Computed values

At the r²SCAN level, trigonal BaGeTeO6 in P312 shows an optical dielectric constant of 3.24, a wavenumber of the lowest optical phonon at the Γ point of 93 1/cm, a highest Γ-point phonon frequency including LO–TO splitting of 734 1/cm and a mean polar phonon frequency of 141 1/cm.
At the GGA-PBEsol level, orthorhombic NaCaVO4 in Cmcm shows an optical dielectric constant of 3.37, a wavenumber of the lowest optical phonon at the Γ point of 62 1/cm, a highest Γ-point phonon frequency including LO–TO splitting of 945 1/cm and a polar coupling factor 1/ε(∞) − 1/ε(0) of 0.222.
According to r²SCAN, Na2Nb2Si3O12 in P213 has an optical dielectric constant of 3.28, a lowest optic-mode frequency ω_opt,min of -31 1/cm and a highest Γ-point phonon frequency including LO–TO splitting of 1140 1/cm.
According to r²SCAN, tetragonal TlAcTe2 in I41/amd has an optical dielectric constant of 8.49.
At the r²SCAN level, tetragonal KAuSe2 in P4/mbm shows an optical dielectric constant of 7.45.
At the r²SCAN level, Ba3ZnNb2O9 in P-3m1 shows an optical dielectric constant of 4.72, a wavenumber of the lowest optical phonon at the Γ point of 96 1/cm, a highest Γ-point phonon frequency including LO–TO splitting of 787 1/cm and a mean polar phonon frequency of 146 1/cm.
According to r²SCAN, trigonal NaScSe2 in P3m1 has an optical dielectric constant of 5.69.
At the HSE06 level, trigonal KNaCa2(CO3)2F2 in P-3m1 shows an optical dielectric constant of 2.08, a wavenumber of the lowest optical phonon at the Γ point of -59 1/cm and a highest Γ-point phonon frequency including LO–TO splitting of 1611 1/cm.
According to r²SCAN, tetragonal BiPaO4 in P4/mmm has an optical dielectric constant of 6.42, a lowest optic-mode frequency ω_opt,min of 80 1/cm and a highest Γ-point phonon frequency including LO–TO splitting of 584 1/cm.
In experiments on V2O5 (Pmmn), the electronic permittivity is 4. According to r²SCAN, V2O5 in C2 has an optical dielectric constant of 7.06.
In the lab, GaP (F-43m) shows an electronic permittivity of 9.084 (single crystal). At the r²SCAN level, zinc-blende GaP in F-43m shows an optical dielectric constant of 9.36, a wavenumber of the lowest optical phonon at the Γ point of 360 1/cm, a highest Γ-point phonon frequency including LO–TO splitting of 397 1/cm and a polar coupling factor 1/ε(∞) − 1/ε(0) of 0.0190.
At the r²SCAN level, trigonal CdIBr in P3m1 shows an optical dielectric constant of 4.30.